Simulation summary

crystal  symmetry  system  expt.  functional  remark  electron affinity [eV]
ordered Ga0.75Al0.25P0.5As0.5  Cm  (010) slab, 5.9-Å-thick slab  -  RPBE  -  4.76
O4ScTa  I-4m2  (100) slab, 5.9-Å-thick slab  -  DFT (PBEsol)  -  4.09
Hf2S6Zr  R-3  sheet, 1 monolayer  -  HSE06@PBE  -  4.78
PbSe  -  (110) film, about 15 Å thick, with Sn for the outermost Pb  -  DFT (PBE)  -  4.41
ordered AlP0.5As0.5  Cm  (010) slab, 6.0-Å-thick slab  -  DFT (PBEsol)  -  5.16
Bi2SSeTe  R3m  sheet, thickness of 2 layers  -  PBE+D3(BJ)  doubtful  4.42
Y2HfO5  Cmcm  (001) surface, 10.9 Å film  -  DFT (PBE)  -  1.33
zinc-blende CSn  -  (110) slab, film thickness: 7.1 Å, termination: H  -  DFT (PBE)  -  2.26
ordered Ga0.5Al0.5N  Cm  (010) slab, 6.3-Å-thick slab  -  DFT (PBEsol)  -  3.62
Pb4SnSe5  I4/mmm  (110) surface, 6.1 Å film  -  DFT (PBEsol)  -  3.30
3R-MoSSe  -  sheet, thickness of 2 layers  -  PBE+D3(BJ)  doubtful  3.60
AgAsBa  P63/mmc  (11-20) slab, 4.6-Å-thick slab  -  WC  -  2.18
Al2H8Mg  P-3m1  sheet, 1 monolayer  -  SCAN  -  2.83
MoSeTe  -  sheet  -  HSE06@PBE  doubtful  4.61
Al4GeO8  C2/m  (001) slab, 7.6-Å-thick slab  -  DFT (PBE)  -  4.90
Cd2ClP  -  (11-20) film, roughly 9 angstroms thick, using the ordered phase's crystallographic axes, outermost phosphorus atoms replaced by antimony  -  r2SCAN+D3(BJ)  -  4.14
ordered PbS0.5Se0.5  P4/nmm  (100) slab, 8.6-Å-thick slab  -  DFT (PBEsol)  -  3.56
Ge2PbSi  R3m  (11-20) slab, 4.2-Å-thick slab  -  DFT-LDA  -  4.46
STeW  R3m  sheet, 1 monolayer  -  PBE+D3(BJ)  doubtful  3.01
Au2O3  Fdd2  (010) slab, 6.4-Å-thick slab  -  DFT (PBE)  -  6.22
ordered ZnSe0.5Te0.5  P3m1  (11-20) slab, 8.4-Å-thick slab  -  DFT (r2SCAN)  -  3.37
BiSbSnTe4  P21/m  sheet, thickness of 2 layers  -  rev-vdW-DF2  -  4.56
InGaAs2  P3m1  (11-20) surface, 4.2 Å film  -  DFT (PBE)  -  3.64
open-framework Si (Si24)  Cmcm  (001) surface, 6.4 Å film, hydrogen-capped  -  DFT (PBEsol)  -  3.88
Ge2S5Sc2  -  sheet  -  DFT (PBEsol)  -  5.09
beta-Si3N4  P63/m  (0001) surface, 4.4 Å film  Si3N4 (amorphous): electron affinity = 2.1 eV  RPBE  -  4.38
AsBiF2N2  C2/c  sheet, thickness of 2 layers  -  PBE+D3(BJ)  -  3.77
Br3Cl3GeHg  -  sheet  -  DFT (PBEsol)  doubtful  5.06
ordered PbS0.2Se0.4Te0.4  R3m  (010) slab, 4.4-Å-thick slab  -  DFT-LDA  -  3.75
GaAl2AsSb2  Imm2  (010) surface, 12.7 Å film  -  DFT (r2SCAN)  -  4.27
r-BN  R3m  sheet, thickness of 5 layers  BN (cubic, F-43m): electron affinity = -0.3 eV  TPSS  doubtful  1.25
ordered Si0.5Ge0.25Sn0.25  R3m  (11-20) slab, film thickness: 8.2 Å, termination: H  -  DFT (PBEsol)  -  3.54